DFT results

| crystal | space group | system | method | mean density of states in a window of roughly ±0.4 eV centred on EF [states/eV per atom] |
|---|---|---|---|---|
| CoNi3Al4 | #47 | Zn(Al) (next to 4 Co and 4 Ni), on 1 of 16 sublattice sites | r²SCAN | 0.489 |
| Ba2CuGe3 | #69 | V(Ge)^0 (site 2 of 2), 24-atom supercell | r²SCAN | 0.390 |